With GGA-PBEsol, we obtain for a single Co adatom on Cu(100) with a quarter monolayer of C (remark: not checked against measurements; the added element's arrangement is assumed) an Ea for hopping along the fast-diffusion direction of 0.553 eV. Calculations on a single Os adatom on bare TiN(111), ending in Ti with RPBE (remark: the same calculation in r2SCAN+rVV10 missed its lab check on barriers; the program warned about an electronic state; the slab's magnetism may be an artefact) yield an Ea for hopping along the fast-diffusion direction of 0.315 eV.